AgZnInTe3 (C2221) | r2SCAN meta-GGA | magnetic moment 0.00 Bohr magnetons per atom